Simulation summary

* bixbyite (Ia-3) Y$_2$O$_3$ with a hydroxylated (111) face carrying bridging OH at an areal density of 3.1 nm⁻², surface Y atom (bonded to 5 O, and to O of the adsorbate; 1.5 Å below the adsorbate-free surface's top heavy atom) beside reacted acetylacetone (enol) (split into C5H7O2 (on Y) and H (on O)), coverage 0.52 × 10¹⁴ cm⁻²: r2SCAN+rVV10 (remark: other products may be lower) shortest Y-O bond distance 2.26 angstrom, maximum Y–O bond length 2.33 angstrom, bond length between surface Y and adsorbate O 2.51 angstrom